Computed values

Bi3In3S8 [R-3m] was studied in HSE06+SOC, where its undoped carriers of each sign (300 K) equals 2.2e+21 per cm³, its undoped carriers of each sign (600 K) equals 2.2e+21 per cm³ and its undoped carriers of each sign (900 K) equals 2.2e+21 per cm³.
Within r²SCAN+rVV10, Pr1 Se3 Yb1 [Cmcm] (T = 300 K) is found to have a median speed (heat carriers along the best direction) of 1.4 km/s and a median lifetime (heat carriers along the best direction) of 8.4 ps.
Within HSE06+SOC, hole-type charge carriers in tetragonal sodium tetrathiophosphate is found to have a highest power factor over relaxation time (with a coefficient of at least 100 microvolt per K, 300 K) of 13 ×10¹⁰ W/(m K² s).
Fe3 O16 P2 [P-1] was studied in HSE06 hybrid DFT, where its electronic permittivity equals 2.70, its refractive index equals 1.64, its birefringence equals 0.225, its reflectance below the gap equals 0.059 and its electronic polarisability equals 24.7 Å³ per formula unit.
Within r²SCAN+SOC, holes in Ba4Zr3TiO12 [I4mm] is found to have a Seebeck coefficient at 600 K (doping 1e+18 per cm³) of 808 μV/K, a Seebeck coefficient at 600 K (doping 1e+19 per cm³) of 610 μV/K, a Seebeck coefficient at 600 K (doping 1e+20 per cm³) of 412 μV/K and a Seebeck coefficient at 600 K (doping 1e+21 per cm³) of 217 μV/K.
Within r²SCAN+rVV10, α-stannous selenide is found to have a nearest neighbours (Sn–Se) of 2.76 Å.
Sb1 Se1 Te1 [C2/m] (T = 300 K) was studied in r²SCAN+rVV10, where its frequency below which heat is carried in 100 nm grains (50%) equals 30 cm-1 and its frequency below which heat is carried in 100 nm grains (90%) equals 76 cm-1.
Within r²SCAN+SOC, electrons in Yb4Mg3H14 [P-62m] (remark: The undoped crystal's own electrons and holes change the coefficient by 10 μV/K or more up to 10¹⁸ per cm³ at 300 K, up to 10²⁰ at 600 K and up to 10²⁰ at 900 K, and the second set's often at heavier doping and lower temperature too. Those values hang on the gap, and on giving electrons and holes the same relaxation time. r2SCAN usually makes a gap too narrow. HSE06 gives these bands a gap of 1.83 eV) is found to have a Seebeck coefficient at 300 K (doping 1e+18 per cm³) of -605 μV/K, a Seebeck coefficient at 300 K (doping 1e+19 per cm³) of -428 μV/K, a Seebeck coefficient at 300 K (doping 1e+20 per cm³) of -233 μV/K and a Seebeck coefficient at 300 K (doping 1e+21 per cm³) of -71 μV/K.
Ir1 Sb1 Se4 [C2/m] (T = 300 K) was studied in r²SCAN+rVV10, where its lattice thermal conductivity within one 100 nm grain (a) equals 3.2 W/(m K), its lattice thermal conductivity within one 100 nm grain (b) equals 14 W/(m K) and its lattice thermal conductivity within one 100 nm grain (c) equals 12 W/(m K).
YAuSe2 [Pmn21] was studied in r²SCAN+rVV10, where its vibrational free energy (50 K) equals 20 meV/atom, its vibrational free energy (100 K) equals 12 meV/atom, its vibrational free energy (200 K) equals -17 meV/atom, its vibrational free energy (298 K) equals -58 meV/atom, its vibrational free energy (600 K) equals -228 meV/atom and its vibrational free energy (1000 K) equals -513 meV/atom.
Within HSE06+SOC, RbSb2Se4 [P-1] is found to have a undoped conductivity over relaxation time (900 K) of 0.00057 ×10¹⁸ per Ω m s.
magnesium orthovanadate [Cmce] was studied in r2SCAN meta-GGA, where its strongest infrared line equals 839 cm-1, its strongest infrared line's intensity equals 1767 km/mol, its total infrared intensity equals 10016 km/mol and its highest polar longitudinal frequency equals 959 cm-1.
Conduction electrons in Al1 Cu1 Mg14 O16 [Pmmm] was studied in HSE06+SOC, where its Seebeck coefficient at 600 K (doping 1e+18 per cm³) equals -452 μV/K, its Seebeck coefficient at 600 K (doping 1e+19 per cm³) equals -259 μV/K and its Seebeck coefficient at 600 K (doping 1e+20 per cm³) equals -97 μV/K.
Within HSE06+SOC, pirquitasite (AZTS) [I-4] is found to have a undoped conductivity over relaxation time (a, 900 K) of 0.00021 ×10¹⁸ per Ω m s and a undoped conductivity over relaxation time (c, 900 K) of 0.00022 ×10¹⁸ per Ω m s.
Within r2SCAN meta-GGA, Ba2 O8 Ti3 [C2/m] (remark: has imaginary modes; without LO-TO splitting) is found to have a top optical phonon of 692 cm-1.
Within r²SCAN+U, Ca1 Co1 F6 Zn1 [P-31c] is found to have a net moment of 0.33 μB/atom.
Cl6 Eu4 O1 [P63mc] was studied in r²SCAN+rVV10, where its isochoric specific heat at 298 K equals 0.310 J/(g K).
Within r²SCAN+SOC, hole-type charge carriers in Ag1 Nb3 O8 [Ibam] is found to have a Seebeck coefficient at 600 K (doping 1e+18 per cm³) of 789 μV/K, a Seebeck coefficient at 600 K (doping 1e+19 per cm³) of 591 μV/K, a Seebeck coefficient at 600 K (doping 1e+20 per cm³) of 392 μV/K and a Seebeck coefficient at 600 K (doping 1e+21 per cm³) of 195 μV/K.
Ba1 Cu1 Dy1 Te3 [Cmcm] (T = 300 K) was studied in r²SCAN+rVV10, where its frequency below which heat is carried in 100 nm grains (50%) equals 40 cm-1 and its frequency below which heat is carried in 100 nm grains (90%) equals 98 cm-1.
Hole-type charge carriers in tellurium(IV) oxide [C2/c] was studied in r²SCAN+SOC, where its Seebeck coefficient at 600 K (doping 1e+18 per cm³) equals 627 μV/K, its Seebeck coefficient at 600 K (doping 1e+19 per cm³) equals 429 μV/K, its Seebeck coefficient at 600 K (doping 1e+20 per cm³) equals 238 μV/K and its Seebeck coefficient at 600 K (doping 1e+21 per cm³) equals 91 μV/K.
PtSeS [P21/m] (at 300 K) was studied in r²SCAN+rVV10, where its lattice thermal conductivity (a) equals 2.9 W/(m K), its lattice thermal conductivity (b) equals 78 W/(m K) and its lattice thermal conductivity (c) equals 67 W/(m K).
Within HSE06+SOC, Cu2 S1 Si1 Te3 Zn1 [Cm] is found to have a undoped Seebeck coefficient (best conducting, 600 K) of -17 μV/K, a undoped Seebeck coefficient (best conducting, 900 K) of -70 μV/K, a undoped Seebeck coefficient (second, 600 K) of -324 μV/K, a undoped Seebeck coefficient (second, 900 K) of -222 μV/K, a undoped Seebeck coefficient (third, 600 K) of -596 μV/K and a undoped Seebeck coefficient (third, 900 K) of -399 μV/K.
Within HSE06+SOC, holes in La3BiTe3 [R-3] is found to have a Seebeck coefficient at 600 K (doping 1e+18 per cm³) of 324 μV/K, a Seebeck coefficient at 600 K (doping 1e+19 per cm³) of 382 μV/K, a Seebeck coefficient at 600 K (doping 1e+20 per cm³) of 198 μV/K and a Seebeck coefficient at 600 K (doping 1e+21 per cm³) of 44 μV/K.
Ca1 S4 Si1 Sn1 [P21/m] was studied in r²SCAN+rVV10 (remark: has imaginary modes; without LO-TO splitting), where its top optical phonon equals 569 cm-1.